Si₄BC₄S (P3m1, no. 156)
functional: HSE06
theoretical direct band gap: 3.94 eV

PbMgSiTe₄ (I4̄, no. 82)
functional: r²SCAN+rVV10
ρ_calc: 5.66 g cm⁻³
E_hull (compound itself excluded from the hull): 64 meV/atom
cohesive energy of the solid: 3.23 eV per atom

Ca₃La₂Tl₃ (P6₃/mcm, no. 193)
functional: PBE
ρ_calc: 6.13 g cm⁻³
E_hull (compound itself excluded from the hull): 20 meV/atom
cohesive energy of the solid: 2.88 eV per atom
D(EF): 1.19 per eV per atom

KNa₂MnF₆ (P1̄, no. 2)
functional: r²SCAN+U
remark: the magnetic order is undecided
magnetization: 0.35 T
energy by which FM order is favored over the best competing order: 0.0 meV per magnetic atom